Computed values

Compound; Symmetry; Case; Functional; Remark; Result
amorphous oxide with a metal composition of In:Ga:Zn = 5:1:6; -; "O atom (neighbours Zn at 1.90 Å (which has 3 O), Zn at 1.90 Å (4 O), In at 2.06 Å (6 O); 3.2 Å from the defect) at an O vacancy with one H 3.2 Å away (charge -1; as H on metal; the missing O was bonded to 1 In, 1 Ga and 1 Zn; the metals nearest to the vacant site are In at 1.7 Å, In at 2.0 Å, In at 2.3 Å, Zn at 2.3 Å and Zn at 3.7 Å)"; r²SCAN; "not checked against measurements; a learned potential made the glass; the structure isn't a minimum in HSE06; metals trap two of the electrons, and in HSE06 such forms are almost never as stable as charge +1; without the cell's charged background, about 0.2 eV higher per unit of positive charge; with the core hole its sign may differ"; "O 1s BE shift (initial state only) vs. mean O BE of the defect-free film -0.38 eV; initial-state O 1s core-level shift (CLS) from the same atom's binding energy in the pristine structure -0.56 eV"
Cl2/α-cristobalite SiO2(101) with 4.9 F nm⁻²; -; adsorbed without dissociation, 0.61/nm²; r2SCAN+rVV10; -; "energy cost of deforming the surface to its adsorbed geometry 0.01 eV; adsorbate contribution to the deformation energy 0.00 eV; interaction energy of the deformed adsorbate and surface -0.29 eV; nonlocal dispersion component of E_ads -0.16 eV; adsorption-induced change in zero-point energy 0.01 eV; top harmonic vibrational wavenumber of the adsorbate 550 1/cm"
bare 4H-SiC(11-20); -; "surface Si atom (bonded to 3 C, and to C of the adsorbate; 0.1 Å above the adsorbate-free surface's top heavy atom) beside reacted SiMe3(NMe2) (split into C4H12NSi (on C and Si) and CH3 (on Si)), coverage 0.93 per nm²"; r2SCAN ΔSCF on r2SCAN+rVV10 geometries; "its lab check passed, but had no case like this; other products may be lower"; "binding energy Eb of the silicon 2p3/2 level with respect to the vacuum level of the surface without adsorbates (calibrated to one measured line) 105.39 eV; Si 2p3/2 BE shift from the substrate signal -0.14 eV; initial-state part of BE(Si 2p3/2) − BE(substrate Si 2p3/2) -0.37 eV; screening component of the substrate-referenced silicon 2p3/2 binding-energy shift 0.23 eV"
aqueous cleavage of the Sn-O bond of Sn(CH3)2(OH)-OSn(OH)2CH3 (a cluster model of a tin-oxo resist) by HF2⁻; -; 3 additional explicit waters, etchant concentration 1 mol/L, via initial coordination of the entering group to the metal; ωB97M-V/C-PCM//B3LYP-D4; "this method missed its lab check; includes the metal's uptake of water; the metal may hold too few waters; forms with a further bridge, which can be much lower, were left out"; Gibbs free energy of the product complex relative to the separated reactants at 25 °C -35.5 kJ mol⁻¹
[Au(CH2N5)(OH)]- in aqueous media; -; "linear, singlet, ligand bound by 1 ring N; ligand, in any protonation state: 5-aminotetrazolate"; ωB97M-V/SMD//B3LYP-D4 with 12 explicit outer waters; -; net IAO charge on the outer-sphere waters -0.43 e
elementary step SiH(CH3)3* → SiH(CH3)2* + CH3* on Ru(0001) in the presence of 5.9 preadsorbed CH3 per nm²; -; surface cell area 1.02 nm²; r2SCAN+rVV10//rev-vdW-DF2; "the same calculation in rev-vdW-DF2 missed its lab check on clean surfaces' barriers; an adsorbed state may be short-lived; only an estimate, as no saddle converged"; forward barrier Ea,fwd, referenced to the adsorbed reactant 0.49 eV
Ca and Zr co-doped wurtzite AlN (8.33% and 8.33% of cation sites, respectively); -; uniform switching path through layered-hexagonal, (0001) film, ε_biax = -1%, one quasirandom Al40Ca4Zr4N48 cell; LDA; "the same calculation in r2SCAN+rVV10 missed its lab check; real films switch at far lower fields"; "intrinsic coercive field from the maximum slope of the switching path, forward 33.2 MV/cm; intrinsic coercive field from the maximum slope of the switching path, backward 31.8 MV/cm"
gas-phase dissociative ionization e⁻ + Ta(NtBu)(NMe2) → Ta(NtBu) + NMe2⁺ (rearranged) + 2 e⁻; -; -; B2GP-PLYP-D3(BJ)//ωB97X-D3(BJ); not checked against measurements; 0 K thermochemical limit for the reaction 9.59 eV
C; No. 227; substitutional Li atom, charge +1, spin 1, about C3v symmetry, nucleus: C with 4 C at 1.53 to 1.55 Å, 2.33 Å from the atom with the most spin, mean of 6 alike; HSE; may be spin-contaminated; "¹³C Fermi contact term a 15.1 MHz; ¹³C anisotropic hyperfine parameter b (A∥ = a + 2b) 3.02 MHz; spin density integrated over the atom's Voronoi cell 0.044 electrons; l = 0 projected spin population in the atom's PAW sphere 0.005 electrons; atomic p spin population ρp (PAW sphere) 0.029 electrons"
a Si dangling bond (backed by three Si) near the interface of SiO2 on Si(001); -; 0.7 Å into the Si from interface 2, total charge 0, reaction: Si-H + H2O → Si-OH + H2; HISS; "one path at one site in one model; not checked against measurements"; "initial-state energy EIS referenced to the isolated neutral passivated dangling bond and H2O(g) -0.09 eV; energy of the activated complex (ref. charge-neutral passivated site alone and free H2O) 1.75 eV; final-state energy minus the summed energies of the separate neutral passivated site and gas-phase H2O molecule -0.24 eV"
GaP; F-43m; As on Ga's site at the Ga core of the Lomer edge dislocation, Burgers vector 1/2⟨110⟩, line along ⟨110⟩, glide plane (001), core structure: 5/7 ring, one defect per 15.4 Å of line; HSE06 on r2SCAN geometries; "not checked against measurements; includes the potential of a charged line, which depends on the cell; the crystal between the cell's cores is strongly sheared"; +2/0 charge-state transition energy at the dislocation core, referenced to the bulk valence band edge 1.37 eV
vapor-phase ligand metathesis of RuOF4 with SiH2Cl2 giving RuH(O)F3 and SiHCl2F; -; -; transition-state theory with Eckart tunneling on r2SCAN-D4//ωB97X-D3(BJ); not checked against measurements; "log10(k∞/cm³ molecule⁻¹ s⁻¹) at 100 °C -20.3; log10(k∞/cm³ molecule⁻¹ s⁻¹) at 200 °C -19.2; log10(k∞/cm³ molecule⁻¹ s⁻¹) at 300 °C -18.4; log10(k∞/cm³ molecule⁻¹ s⁻¹) at 400 °C -17.8"
gaseous CuF(dmap); -; name: (1-dimethylamino-2-propoxo)fluorocopper; G0W0@ωB97X-D3(BJ)//ωB97X-D3(BJ); not checked against measurements; "negative of the energy of occupied level 19 relative to vacuum, counted from the highest, degenerate levels grouped 13.7 eV; negative of the energy of occupied level 20 relative to vacuum, counted from the highest, degenerate levels grouped 13.8 eV; negative of the energy of occupied level 21 relative to vacuum, counted from the highest, degenerate levels grouped 13.9 eV; negative of the energy of occupied level 22 relative to vacuum, counted from the highest, degenerate levels grouped 14.1 eV; negative of the energy of occupied level 23 relative to vacuum, counted from the highest, degenerate levels grouped 14.2 eV; negative of the energy of occupied level 24 relative to vacuum, counted from the highest, degenerate levels grouped 14.5 eV"
single Ti adatom on monolayer WS2; -; -; r2SCAN+rVV10; "this method missed its lab check on barriers; the adatom is metastable, as it's lower once it enters or rearranges the surface; it may sink or react before it hops"; hopping diffusion barrier E_hop along the lowest-barrier direction 0.414 eV
gaseous PtF2; -; name: platinum difluoride; binary-encounter-Bethe (BEB) theory on G0W0 levels//ωB97X-D3(BJ); not checked against measurements; "total electron impact ionisation cross-section at 100 eV 7.94 Å²; total electron impact ionisation cross-section at 200 eV 6.98 Å²; total electron impact ionisation cross-section at 500 eV 4.49 Å²; total electron impact ionisation cross-section at 1000 eV 2.82 Å²"
β-Si3N4(0001) with 6.0 NH2 and 6.0 NH per nm²; -; band of the N-H stretch of weakly hydrogen-bonded NH bonded to two Si (one mode per cell) at the reacting site before the step N-H* + N-HfCl3* → (N)2HfCl2* + HCl (earlier: HfCl4 binds at N-H and loses Cl as HCl), 1.5 nm² cell; rev-vdW-DF2; not checked against measurements; infrared intensity per cell for polarization perpendicular to the surface 12 km/mol